1. Sn3SeTe2 (P-3m1): DFT-PBEsol volume per atom 29 Å^3/atom
2. rhombohedral In₂O₃, (0001) face, film thickness 9.7 Å: PBE+D3(BJ) ionization energy 6.3 eV; vs observed: In2O3 (Ia-3): ionisation energy 8.15 eV
3. Cd4TeSe3 (P-43m): PET-MAD-S 1.6+D3(BJ) (machine-learned potential) volume per atom 30 Å^3/atom
4. arsenolamprite (As), 2D slab, 2 layers thick: PBE+D3 electron affinity χ 4.1 eV
5. monoclinic HfO2 (P21/c), (010) surface, 10.3 Å film: PET-MAD-S 1.6 (machine-learned potential) surface energy per unit area 2.8 J/m2
6. Ta₂LiNaO₆ (R3), neutral He at an interstitial site, 40-site supercell: HSE06@PBE computed largest spacing between adjacent energy levels near the Fermi level 6.365 eV, computed HOMO-LUMO gap 6.365 eV
7. ordered Hf₀.₂₅Ti₀.₇₅O₂ (Cm), neutral vacant O site (site 1 of 8), 36-site supercell: DFT-r2SCAN (remark: doubtful: the moment doesn't fit the electron count, so bands are partly filled on this k-mesh) computed largest spacing between adjacent energy levels near the Fermi level 2.953 eV, computed HOMO-LUMO gap 0.000 eV
8. M'-type TaYO₄, neutral vacant Ta site, 24-site supercell: DFT-PBE mean radial displacement of the defect's first coordination shell (positive outward) 0.191 angstrom, maximum host-atom displacement 0.330 angstrom